First-principles data

hydroxylated monoclinic HfO2(001), with 7.6 bridging OH per nm², Cl atom (bonded to Cl, and to Hf of the surface; accepting an H bond from O) of intact adsorbed Cl2, coverage 0.95 per nm² | r2SCAN+rVV10 | r(Cl-Cl): 2.07 Å | Cl–Hf bond length to the surface: 2.80 Å | acceptor···H separation in the H bond accepted from O–H: 2.30 Å | height above the topmost non-hydrogen atom of the adsorbate-free surface: 1.4 Å